First-principles data

Within r2SCAN+rVV10, the reaction La-O + H2O → La-OH + H-O of one molecule with one La-O bond in amorphous La2Hf2O7 (at one 2.42 Å bond picked for a low transition state, with the attacked La bonded to 6 O, and the leaving O to 1 Hf and 2 La at angles of 104° and 131° to the bond) (remark: barely checked against measurements; a learned potential made the glass; other bonds change too; probably about 0.2 eV too low, to judge by coupled cluster on molecules; the search is unsure in glasses with a metal; the attacked bond doesn't fully break; the energy may include a settling of the glass) is found to have a transition state energy E$_{TS}$ (referenced to the free gas and pristine glass) of -0.97 eV. Within HSE06-D3(BJ)//r2SCAN+rVV10, the etch step (*Si)SiF3 + Cl(g) → *Si• + SiClF3(g) (Cl• breaking the last Si-Si back bond; once the site has reacted with 2 F2) on Si(111) with every top Si atom bearing a single F (1.15 nm² cell) (remark: this method missed its lab check on barriers; an adsorbed atom starts beneath the surface; its electronic state is in doubt; semilocal DFT tends to lower or remove radicals' barriers; without the halogen atom's spin-orbit coupling) is found to have a relative energy of the transition state, with the separated reactants as zero of 0.27 eV.